Simulation summary

1. alpha-Al₂O₃ [R-3c, No. 167], iridium at the aluminum position, charge -2, spin 1, about C3 symmetry, nucleus: Al with 6 O at 1.78 to 2.00 Å, 3.63 Å from the atom with the most spin, mean of 3 alike: HSE06 (remark: this charge is never the stable one) ²⁷Al nuclear quadrupole coupling constant (NQCC) -6.81 MHz, ηQ 0.38, spin density integrated over the atom's Voronoi cell 0.002 electrons, l = 1 component of the spin population in the atom's PAW sphere 0.001 electrons, d-orbital spin population in the atom's PAW sphere 0.001 electrons
2. wurtzite AlN [P63mc], Ca on Al's site next to S on N's site, charge +1, spin 1/2, about Cs symmetry, nucleus: Al with 4 N at 1.86 to 1.90 Å, 1.9 Å from the atom with the most spin, mean of 2 alike: DD-PBE0 on HSE06 geometries (remark: the sign means little, as η is near 1) ²⁷Al nuclear quadrupole coupling constant (NQCC) 5.74 MHz